When MoWSe2Te2 (#156) ((0001) plane strained biaxially by -1%) is calculated with rev-vdW-DF2, the CBM effective mass is 0.51 m_0.

We ran GFN1-xTB (tight binding) on AlB3N2P2 (#156) and found that its K_0 is 173 GPa.